Formula & Symmetry & System & Theory & Remark & Core-level Y 3d binding-energy shift (relative to the same site in the perfect crystal) [eV] & Core-level Y 3d binding-energy shift (relative to the mean over Y's sites in the perfect crystal) [eV] \\
\hline
cubic Y2O3 & Ia-3 & Si at the Y position, charge -1, on the Y site with 6 O at 2.25 to 2.33 Å, atom: Y with 6 O at 2.25 to 2.47 Å and 1 Si at 2.90 Å, 2.9 Å from the defect & HSE06 ΔSCF on r²SCAN geometries & such values missed their lab check, which had only other elements & -0.54 & -0.46 \\